DFT results

MgSrSe<sub>2</sub> (space group P4/mmm, #123) was studied in r2SCAN+D3(BJ) (remark: doubtful: the cell and its end members may not have kept one structure), where its mixing energy relative to MgSe and SrSe in the Fm-3m structure equals 183.3 meV atom⁻¹.